First-principles data

Crystal  Case  Method  Remark  Shortest S_ads–Ga_surf bond distance [angstrom]  Largest change in d(S–H) from the free to the adsorbed molecule [angstrom]
EtSH adsorbed on GaN(0001), with H on three in four of the top Ga atoms  adsorbed as the whole molecule, 0.95 per square nanometre  r2SCAN+rVV10  the slab has an unscreened polarization field  2.46  0.016